Relaxed structures from a DFT study of interstitial Li at the 90° Shockley partial in C (Fd-3m)

They can include metastable forms and reference structures, such as a clean host or a free molecule. Learned potentials proposed many of the starting structures, and made any amorphous part.

The defect in the dipole's cell (C576Li, charge -1), relaxed in r2SCAN:
577
Lattice="12.3639 -12.4029 0.0097 13.8274 12.4029 -0.0127 0 0 10.0687" pbc="T T T"
C 12.933 -10.569 0.009
C 14.342 -10.036 0.012
C 14.282 -8.492 0.01
C 11.366 -7.994 0.007
C 15.704 -7.959 0.008
C 6.921 -6.468 0.006
C 11.342 -6.442 0.007
C 15.691 -6.433 0.009
C 12.8 -5.925 0.009
C 17.131 -5.925 0.004
C 12.819 -4.38 0.01
C 17.148 -4.406 0.011
C 14.284 -3.872 0.01
C 18.595 -3.922 0.022
C 9.896 -3.845 0.004
C 18.631 -2.395 0.032
C 9.957 -2.29 0.008
C 14.35 -2.33 0.011
C 2.367 -1.816 0.011
C 11.473 -1.791 0.009
C 15.82 -1.833 0.007
C 2.204 -0.247 0.027
C 11.621 -0.245 0.02
C 0.721 0.263 0.007
C 4.983 0.317 0.044
C 13.104 0.258 0.008
C 13.247 1.805 0.009
C 4.836 1.894 0.005
C 8.996 1.931 0.019
C 19.256 2.233 0.012
C 14.738 2.313 0.006
C 10.428 2.377 0.008
C 19.265 3.814 0.003
C 10.486 3.902 0.006
C 14.814 3.858 0.004
C 20.759 4.346 -0.003
C 11.933 4.395 0.004
C 16.301 4.362 0.003
C 11.958 5.925 0.002
C 16.32 5.919 0
C 7.64 5.951 -0.001
C 9.085 6.434 0.008
C 13.404 6.439 -0.001
C 17.79 6.442 -0.001
C 9.083 7.938 0.017
C 13.389 7.98 -0.005
C 17.77 8.007 -0.006
C 10.509 8.459 -0.008
C 14.827 8.503 -0.005
C 14.765 10.05 -0.007
C 20.082 -1.941 0.098
C 8.772 0.448 0.175
C 20.395 -0.451 0.342
C 7.273 0.459 0.842
C 21.928 -0.446 1.088
C 6.946 1.946 1.139
C 7.663 -3.817 1.231
C 7.674 -2.234 1.202
C 22.131 -1.945 1.247
C 9.261 -1.742 1.25
C 18.083 -0.318 1.242
C 15.276 0.24 1.247
C 24.769 0.243 1.232
C 8.326 2.478 1.249
C 5.484 4.464 1.232
C 12.601 10.03 1.244
C 14.012 10.565 1.247
C 13.871 12.137 1.242
C 10.768 -10.588 1.256
C 12.187 -10.051 1.264
C 12.115 -8.504 1.265
C 16.428 -8.466 1.261
C 9.154 -8.029 1.262
C 13.549 -7.98 1.267
C 9.132 -6.453 1.26
C 13.528 -6.438 1.267
C 17.845 -6.433 1.257
C 6.181 -5.942 1.264
C 10.605 -5.928 1.265
C 14.974 -5.921 1.267
C 19.286 -5.947 1.269
C 6.172 -4.351 1.256
C 10.618 -4.367 1.266
C 14.994 -4.388 1.269
C 19.295 -4.445 1.28
C 20.733 -3.974 1.298
C 12.102 -3.861 1.268
C 16.446 -3.886 1.269
C 20.738 -2.493 1.321
C 16.505 -2.351 1.269
C 3.135 -2.323 1.271
C 12.168 -2.315 1.271
C 17.958 -1.867 1.276
C 4.593 -1.763 1.28
C 13.656 -1.809 1.268
C 13.785 -0.263 1.26
C 4.441 -0.199 1.341
C 9.512 -0.19 1.312
C 2.898 0.292 1.3
C 10.967 0.281 1.285
C 19.898 1.697 1.288
C 11.098 1.831 1.271
C 15.44 1.782 1.259
C 2.718 1.856 1.266
C 21.554 2.21 1.251
C 12.562 2.329 1.268
C 16.974 2.273 1.26
C 4.104 2.405 1.258
C 17.03 3.832 1.259
C 21.501 3.812 1.251
C 12.635 3.871 1.263
C 8.347 3.963 1.259
C 18.529 4.34 1.264
C 9.786 4.428 1.263
C 14.102 4.378 1.261
C 9.802 5.938 1.267
C 14.127 5.923 1.259
C 18.534 5.921 1.257
C 11.24 6.44 1.26
C 15.588 6.439 1.257
C 11.23 7.965 1.257
C 15.57 7.992 1.255
C 12.656 8.49 1.252
C 17.024 8.525 1.255
C 19.53 0.157 1.366
C 7.37 -0.158 2.316
C 7.02 -1.7 2.449
C 22.592 0.191 2.425
C 6.207 2.474 2.435
C 12.934 -10.568 2.526
C 14.343 -10.034 2.531
C 9.918 -8.527 2.518
C 14.282 -8.492 2.526
C 11.367 -7.994 2.522
C 15.705 -7.964 2.524
C 6.922 -6.469 2.52
C 11.343 -6.442 2.523
C 15.691 -6.436 2.525
C 8.394 -5.927 2.516
C 12.8 -5.926 2.525
C 17.13 -5.927 2.52
C 12.819 -4.381 2.526
C 17.144 -4.412 2.528
C 8.397 -4.342 2.509
C 14.284 -3.873 2.527
C 18.585 -3.927 2.535
C 5.435 -3.823 2.52
C 9.891 -3.838 2.525
C 18.614 -2.42 2.545
C 22.839 -2.405 2.518
C 9.941 -2.279 2.531
C 14.351 -2.331 2.526
C 5.394 -2.222 2.512
C 2.358 -1.818 2.525
C 11.467 -1.788 2.534
C 15.816 -1.832 2.526
C 15.928 -0.278 2.505
C 24.084 -0.293 2.465
C 2.197 -0.246 2.534
C 11.615 -0.244 2.548
C 17.397 0.184 2.517
C 0.722 0.263 2.516
C 13.107 0.26 2.534
C 17.655 1.733 2.541
C 13.25 1.805 2.525
C 22.387 1.762 2.479
C 4.811 1.944 2.524
C 8.965 1.88 2.517
C 19.264 2.244 2.539
C 14.741 2.31 2.521
C 23.823 2.324 2.494
C 10.414 2.355 2.525
C 19.266 3.813 2.531
C 10.477 3.892 2.522
C 14.816 3.857 2.519
C 6.204 3.971 2.473
C 20.763 4.345 2.514
C 11.93 4.389 2.521
C 16.304 4.361 2.518
C 7.633 4.46 2.51
C 11.955 5.923 2.519
C 16.323 5.921 2.515
C 7.641 5.962 2.521
C 9.084 6.444 2.531
C 13.402 6.437 2.516
C 17.798 6.444 2.515
C 9.084 7.951 2.542
C 13.387 7.979 2.513
C 17.781 8.022 2.512
C 10.508 8.47 2.519
C 14.824 8.502 2.512
C 14.76 10.049 2.508
C 11.867 10.544 2.498
C 20.038 -1.927 2.585
C 19.962 -0.447 2.63
C 8.82 0.318 2.554
C 5.033 0.447 2.696
C 6.522 0.455 3.375
C 20.663 0.259 3.529
C 17.925 -0.441 3.745
C 22.013 -0.316 3.713
C 24.754 0.243 3.748
C 20.208 1.722 3.706
C 6.85 1.935 3.67
C 10.753 -10.592 3.775
C 12.179 -10.055 3.783
C 12.11 -8.508 3.783
C 16.427 -8.46 3.787
C 9.167 -8.008 3.779
C 13.546 -7.983 3.785
C 9.141 -6.445 3.777
C 13.525 -6.443 3.784
C 17.848 -6.429 3.776
C 6.18 -5.948 3.78
C 10.608 -5.923 3.781
C 14.968 -5.927 3.784
C 19.289 -5.935 3.788
C 6.171 -4.356 3.776
C 10.621 -4.367 3.782
C 14.987 -4.399 3.786
C 19.297 -4.425 3.798
C 12.103 -3.861 3.784
C 16.431 -3.902 3.787
C 20.73 -3.931 3.816
C 7.658 -3.819 3.767
C 16.485 -2.389 3.791
C 20.729 -2.41 3.842
C 3.125 -2.332 3.778
C 12.171 -2.316 3.787
C 7.666 -2.232 3.75
C 17.919 -1.898 3.794
C 22.114 -1.886 3.77
C 4.561 -1.764 3.776
C 13.659 -1.809 3.785
C 9.222 -1.742 3.809
C 13.787 -0.262 3.787
C 4.291 -0.192 3.838
C 15.263 0.241 3.78
C 2.847 0.286 3.803
C 10.918 0.288 3.82
C 11.089 1.832 3.789
C 15.428 1.785 3.782
C 2.713 1.86 3.784
C 12.56 2.327 3.783
C 16.95 2.282 3.78
C 21.623 2.302 3.759
C 4.104 2.422 3.785
C 8.291 2.397 3.759
C 17.023 3.835 3.779
C 21.54 3.85 3.769
C 8.33 3.927 3.767
C 12.634 3.87 3.78
C 18.525 4.336 3.781
C 9.776 4.41 3.778
C 14.102 4.377 3.778
C 5.487 4.462 3.752
C 9.796 5.93 3.783
C 14.127 5.922 3.775
C 18.533 5.918 3.776
C 11.238 6.434 3.776
C 15.587 6.436 3.774
C 11.229 7.96 3.773
C 15.568 7.989 3.77
C 12.655 8.49 3.77
C 17.02 8.519 3.769
C 12.601 10.034 3.764
C 14.014 10.566 3.766
C 13.872 12.137 3.758
C 9.366 -0.195 3.858
Li 19.274 0.334 4.545
C 6.43 -0.177 4.828
C 12.93 -10.569 5.046
C 14.34 -10.036 5.049
C 9.914 -8.528 5.04
C 14.281 -8.492 5.045
C 11.365 -7.995 5.042
C 15.704 -7.958 5.043
C 6.92 -6.472 5.04
C 11.341 -6.443 5.041
C 15.691 -6.432 5.043
C 8.395 -5.933 5.033
C 12.799 -5.927 5.043
C 17.132 -5.923 5.038
C 8.4 -4.353 5.025
C 12.817 -4.382 5.044
C 17.149 -4.403 5.045
C 5.404 -3.853 5.034
C 14.281 -3.875 5.045
C 9.896 -3.846 5.039
C 22.837 -2.421 5.031
C 5.345 -2.294 5.025
C 9.957 -2.29 5.043
C 14.345 -2.333 5.047
C 2.366 -1.816 5.046
C 11.473 -1.792 5.043
C 15.809 -1.839 5.047
C 6.798 -1.726 4.96
C 24.093 -0.289 5.008
C 17.396 0.169 5.014
C 22.638 0.186 4.981
C 0.716 0.263 5.046
C 13.102 0.258 5.044
C 17.643 1.728 5.028
C 13.246 1.805 5.043
C 22.37 1.75 5.031
C 4.836 1.894 5.039
C 14.735 2.312 5.041
C 23.811 2.323 5.031
C 10.428 2.378 5.041
C 6.209 2.453 4.966
C 19.268 3.793 5.035
C 10.486 3.903 5.039
C 14.813 3.857 5.038
C 6.2 3.96 5
C 20.761 4.337 5.03
C 7.632 4.45 5.023
C 11.933 4.395 5.037
C 16.3 4.361 5.037
C 11.957 5.926 5.035
C 16.32 5.917 5.034
C 7.64 5.955 5.031
C 9.082 6.443 5.042
C 13.403 6.439 5.033
C 17.791 6.436 5.033
C 13.388 7.98 5.03
C 17.771 8.005 5.028
C 10.508 8.464 5.028
C 14.826 8.503 5.029
C 14.763 10.051 5.028
C 11.864 10.542 5.02
C 18.599 -3.911 5.058
C 18.64 -2.38 5.074
C 15.92 -0.288 5.051
C 2.202 -0.247 5.064
C 11.621 -0.245 5.054
C 4.983 0.317 5.078
C 8.996 1.931 5.052
C 19.253 2.207 5.063
C 9.079 7.955 5.054
C 20.089 -1.904 5.171
C 8.773 0.448 5.209
C 20.458 -0.483 5.648
C 7.273 0.459 5.876
C 21.898 -0.455 6.148
C 7.674 -2.235 6.236
C 6.946 1.946 6.173
C 10.754 -10.591 6.296
C 12.179 -10.054 6.302
C 12.11 -8.507 6.301
C 16.428 -8.468 6.295
C 9.149 -8.033 6.298
C 13.546 -7.982 6.302
C 9.129 -6.455 6.296
C 13.526 -6.441 6.301
C 17.844 -6.436 6.29
C 19.286 -5.952 6.301
C 6.181 -5.946 6.298
C 10.603 -5.93 6.3
C 14.971 -5.924 6.301
C 19.294 -4.453 6.314
C 6.171 -4.353 6.29
C 10.617 -4.369 6.301
C 14.99 -4.391 6.303
C 12.099 -3.863 6.303
C 16.442 -3.893 6.304
C 7.662 -3.818 6.266
C 16.496 -2.359 6.306
C 3.135 -2.323 6.305
C 12.165 -2.316 6.306
C 22.133 -1.959 6.299
C 17.947 -1.882 6.317
C 4.593 -1.763 6.314
C 13.65 -1.811 6.305
C 9.261 -1.742 6.284
C 13.77 -0.264 6.308
C 18.062 -0.332 6.298
C 9.512 -0.19 6.347
C 15.244 0.237 6.303
C 24.747 0.241 6.275
C 2.898 0.292 6.335
C 10.966 0.281 6.32
C 11.097 1.832 6.305
C 15.425 1.782 6.301
C 2.717 1.855 6.3
C 21.535 2.208 6.296
C 12.56 2.329 6.302
C 16.959 2.276 6.301
C 4.104 2.405 6.292
C 8.326 2.477 6.282
C 17.025 3.831 6.296
C 21.494 3.808 6.289
C 12.634 3.871 6.297
C 8.347 3.963 6.292
C 18.528 4.327 6.301
C 9.785 4.428 6.296
C 14.101 4.379 6.296
C 5.484 4.462 6.265
C 9.802 5.939 6.3
C 14.127 5.923 6.293
C 18.535 5.915 6.291
C 11.24 6.44 6.294
C 15.588 6.439 6.291
C 11.229 7.965 6.292
C 15.57 7.992 6.289
C 12.654 8.491 6.288
C 17.024 8.524 6.288
C 12.598 10.031 6.282
C 14.009 10.565 6.284
C 13.861 12.136 6.283
C 20.728 -3.974 6.35
C 20.728 -2.483 6.386
C 4.44 -0.199 6.375
C 19.903 1.687 6.377
C 19.553 0.135 6.567
C 7.37 -0.158 7.35
C 8.395 -4.344 7.543
C 5.394 -2.222 7.546
C 7.02 -1.7 7.483
C 24.048 -0.296 7.512
C 17.387 0.182 7.534
C 22.512 0.186 7.473
C 22.344 1.752 7.527
C 23.802 2.316 7.536
C 6.207 2.472 7.469
C 6.204 3.969 7.507
C 7.633 4.457 7.543
C 16.322 5.923 7.55
C 17.798 6.445 7.549
C 13.386 7.978 7.547
C 17.781 8.022 7.544
C 14.824 8.501 7.546
C 14.76 10.048 7.543
C 11.86 10.542 7.538
C 12.931 -10.57 7.56
C 14.341 -10.035 7.565
C 9.909 -8.533 7.555
C 14.28 -8.494 7.56
C 11.363 -7.998 7.557
C 15.703 -7.967 7.558
C 6.919 -6.471 7.556
C 11.34 -6.445 7.558
C 15.688 -6.441 7.559
C 8.392 -5.929 7.551
C 12.799 -5.928 7.559
C 17.125 -5.937 7.554
C 12.817 -4.383 7.561
C 17.137 -4.427 7.561
C 18.576 -3.961 7.566
C 14.282 -3.875 7.561
C 5.435 -3.823 7.554
C 9.889 -3.839 7.559
C 18.589 -2.478 7.582
C 22.837 -2.415 7.558
C 9.94 -2.28 7.566
C 14.346 -2.333 7.562
C 2.357 -1.819 7.559
C 11.464 -1.788 7.569
C 15.809 -1.836 7.562
C 15.924 -0.287 7.553
C 2.196 -0.247 7.568
C 11.61 -0.244 7.587
C 0.719 0.262 7.55
C 8.819 0.318 7.588
C 13.098 0.259 7.575
C 17.647 1.735 7.578
C 13.246 1.806 7.563
C 4.811 1.943 7.558
C 8.964 1.88 7.551
C 19.246 2.236 7.613
C 14.736 2.313 7.559
C 10.413 2.354 7.559
C 19.26 3.81 7.58
C 10.477 3.891 7.555
C 14.814 3.859 7.555
C 20.756 4.341 7.552
C 11.929 4.389 7.555
C 16.302 4.364 7.553
C 11.955 5.922 7.553
C 7.641 5.956 7.555
C 9.086 6.435 7.565
C 13.402 6.437 7.55
C 9.084 7.936 7.578
C 10.508 8.462 7.558
C 19.97 -1.951 7.693
C 5.033 0.446 7.73
C 19.612 -0.461 8.024
C 6.522 0.454 8.409
C 18.123 -0.451 8.68
C 6.85 1.935 8.704
C 10.749 -10.593 8.808
C 12.178 -10.056 8.815
C 12.109 -8.508 8.817
C 16.426 -8.463 8.822
C 9.161 -8.014 8.814
C 13.546 -7.984 8.819
C 9.138 -6.448 8.811
C 13.525 -6.442 8.819
C 17.845 -6.436 8.81
C 6.179 -5.945 8.815
C 10.606 -5.925 8.815
C 14.969 -5.928 8.818
C 19.287 -5.947 8.823
C 6.171 -4.355 8.81
C 10.62 -4.368 8.816
C 14.988 -4.398 8.82
C 19.294 -4.446 8.833
C 20.731 -3.963 8.85
C 12.103 -3.862 8.819
C 16.434 -3.904 8.82
C 7.658 -3.818 8.801
C 16.482 -2.381 8.824
C 3.125 -2.332 8.811
C 12.17 -2.317 8.822
C 7.666 -2.232 8.784
C 17.914 -1.936 8.815
C 22.098 -1.9 8.806
C 4.562 -1.764 8.81
C 13.658 -1.809 8.821
C 9.221 -1.742 8.844
C 13.788 -0.263 8.824
C 21.956 -0.326 8.76
C 15.272 0.24 8.814
C 24.746 0.242 8.779
C 2.848 0.286 8.836
C 11.087 1.832 8.825
C 15.431 1.787 8.818
C 2.713 1.859 8.817
C 12.558 2.328 8.819
C 16.952 2.285 8.816
C 21.589 2.286 8.814
C 4.104 2.42 8.818
C 8.291 2.396 8.793
C 17.022 3.84 8.814
C 21.528 3.843 8.807
C 8.33 3.925 8.802
C 12.634 3.871 8.815
C 18.522 4.349 8.82
C 9.777 4.407 8.813
C 14.101 4.378 8.813
C 5.486 4.458 8.787
C 9.797 5.923 8.817
C 14.126 5.922 8.81
C 18.531 5.924 8.81
C 11.239 6.43 8.811
C 15.587 6.437 8.808
C 11.231 7.955 8.808
C 15.568 7.989 8.804
C 12.656 8.488 8.804
C 17.02 8.52 8.803
C 12.602 10.032 8.798
C 14.014 10.565 8.799
C 13.869 12.136 8.789
C 20.72 -2.46 8.88
C 4.292 -0.192 8.871
C 9.364 -0.194 8.894
C 10.914 0.288 8.856
C 20.129 1.724 8.878
C 20.502 0.172 9.008
C 6.43 -0.177 9.863
C 6.798 -1.726 9.995
C 15.975 -0.289 10.047
C 24.1 -0.291 10.037
C 17.514 0.19 10.017
C 22.65 0.183 10.002
C 17.682 1.736 10.047
C 6.208 2.453 10.001
C 6.199 3.959 10.036
C 11.866 10.539 10.05
C 9.916 -8.527 10.073
C 8.395 -5.931 10.068
C 8.401 -4.352 10.059
C 5.404 -3.851 10.068
C 22.836 -2.423 10.06
C 5.345 -2.294 10.059
C 22.379 1.756 10.061
C 23.818 2.325 10.062
C 7.632 4.447 10.059
